First-principles data

* Li6LaYAs4 (P-3m1): optB86b-vdW density 4.35 g/cm3, formation energy with respect to competing phases 2 meV per atom
* NdGaGe₂O₇ (P2₁/c, monoclinic): r²SCAN density 5.71 g/cm3, formation energy with respect to competing phases -11 meV per atom
* AuAl₃₁As₃₁I (R3m, rhombohedral): r2SCANh density 3.92 g/cm3
* CsVTeO₅ (P2₁/c, monoclinic): r2SCAN+rVV10 density 4.60 g/cm3, formation energy with respect to competing phases 28 meV per atom, atomization energy per atom 4.82 eV per atom
* (CO₂)₃(BCl₃) (R3, rhombohedral): r2SCAN+rVV10 density 1.71 g/cm3, formation energy with respect to competing phases 29 meV per atom, atomization energy per atom 5.17 eV per atom
* CaSc4O6 (Cmcm): r²SCAN density 4.11 g/cm3, formation energy with respect to competing phases 50 meV per atom, atomization energy per atom 6.67 eV per atom, total density of states (TDOS) at EF 0.32 per eV per atom
* AgAuSc₂O₄ (P2/c, monoclinic): r2SCAN+rVV10 density 6.98 g/cm3, formation energy with respect to competing phases 10 meV per atom, atomization energy per atom 5.86 eV per atom
* disilver sulfide (Ag₂S) (Pn3̄m, cubic): r2SCAN+rVV10 density 5.34 g/cm3, formation energy with respect to competing phases 105 meV per atom, atomization energy per atom 3.14 eV per atom [expt.: Ag2S (P21/c): density = 7.32 g/cm³ (293 K), cohesive energy = 3.03 eV per atom (heats of formation)]
* BaAu₂O₂ (I4₁/amd, tetragonal): r2SCAN+rVV10 density 10.02 g/cm3, formation energy with respect to competing phases 102 meV per atom, atomization energy per atom 4.39 eV per atom
* K₅Bi₄SbS₁₀ (R3̄m, rhombohedral): r2SCAN+rVV10 density 4.61 g/cm3, atomization energy per atom 3.34 eV per atom
* LaBi₂O₄I (P4/mmm, tetragonal): r2SCAN+rVV10 density 8.05 g/cm3, formation energy with respect to competing phases -66 meV per atom, atomization energy per atom 4.88 eV per atom
* Cs₂PtO₂ (I4/mmm, tetragonal): r2SCAN+rVV10 density 6.10 g/cm3, formation energy with respect to competing phases -18 meV per atom, atomization energy per atom 3.87 eV per atom